{"compound": "monoclinic HfO₂", "space_group": "P2₁/c, No. 14", "system": "oxygen monovacancy neighboring a scandium atom occupying a hafnium lattice site, charge 0, spin 1/2, on the O site with 3 Hf at a mean 2.08 Å, about C1 symmetry, nucleus: Hf with 6 O at 2.04 to 2.22 Å, 3.43 Å from the atom with the most spin", "method": "DD-PBE0 on HSE06 geometries", "remark": "hardly checked against measurements for such a metal; the orbital term is left out, and may be large; the isotropic part lacks core polarization", "isotropic ¹⁷⁷Hf hyperfine coupling a [MHz]": 83.4, "axial ¹⁷⁷Hf hyperfine coupling b (A∥ = a + 2b) [MHz]": 9.87}